Computed values

With r2SCAN meta-GGA, we obtain for the hcp Ru(0001) / FeB-type HfSi(010) junction (listed from the bottom up, matched at 12:2 surface cells, strained by up to 1.7%, each crystal's close-packed rows turned from the last one's by 1°) (remark: an idealized interface) a net Bader charge per unit area of the lower Ru of -4.4 e/nm² and a net Bader charge per unit area on the top HfSi of 4.4 e/nm². Calculations on the hcp Ru(0001) / B20 RhSi(001) junction (sequence from the lowest layer up, 14:4 near-coincidence of surface cells, strains within 0.5%, 9° rotation between one crystal's close-packed rows and the next's) with r2SCAN meta-GGA (remark: an idealized interface) yield a net Bader charge per unit area of the lower Ru of -2.1 e/nm² and a net Bader charge per unit area on the top RhSi of 2.1 e/nm². Calculations on the hcp Ru(0001) / 7 atomic planes of Ta-terminated rock-salt TaN(111) / 3 atomic planes of hcp Ru(0001) / fcc Cu(111) junction (listed from the bottom up, matched at 12:9:12:13 surface cells, strained by up to 1.4%, each crystal's close-packed rows turned from the last one's by 30° then 30° then 16°) with r2SCAN meta-GGA (remark: an idealized interface; a lower structure may exist) yield a net Bader charge per unit area of the lower Ru of -5.7 e/nm², a TaN net Bader charge per unit interface area of 11.3 e/nm², a ruthenium net Bader charge per unit area of -5.8 e/nm² and a net Bader charge of the upper Cu normalised to interface area of 0.2 e/nm². Calculations on the hcp Ru(0001) / about 20 Å of melt-quenched TaN / hcp Ru(0001) junction (the lowest in energy of 3 small samples, listed from the bottom up, close-packed rows parallel) with r2SCAN meta-GGA (remark: a learned potential made the glass) yield a net Bader charge per unit area of the lower Ru of -3.4 e/nm², a TaN net Bader charge per unit interface area of 5.5 e/nm² and a net Bader charge of the upper Ru normalised to interface area of -2.1 e/nm². With r2SCAN meta-GGA, we obtain for the hcp Ru(0001) / D022 Al3Ta(112) junction (sequence from the lowest layer up, 13:3 near-coincidence of surface cells, strains within 2%, 21° rotation between one crystal's close-packed rows and the next's) (remark: an idealized interface) a net Bader charge per unit area of the lower Ru of -8.2 e/nm² and a net Bader charge per unit area on the top Al₃Ta of 8.2 e/nm².